Simulation summary

Y6PdIn2 (P-62m), neutral In interstitial, 27-atom cell
functional: HSE06
density of states within about 0.4 eV of the Fermi level: 0.726 states/eV per atom